Calculated properties

[the study of doping limits (r²SCAN, against HSE06's band edges)] InAl2P3 (Cc): n-type doping limit below the conduction-band bottom = -0.49 eV, p-type doping limit above the valence-band top = -0.10 eV, higher doping limit = -0.10 eV
[the study of doping limits (r²SCAN, against HSE06's band edges)] Cl2F2PbSr (P4mm, no. 99): n-type doping limit below the conduction-band bottom = 1.24 eV, p-type doping limit above the valence-band top = 0.37 eV, higher doping limit = 1.24 eV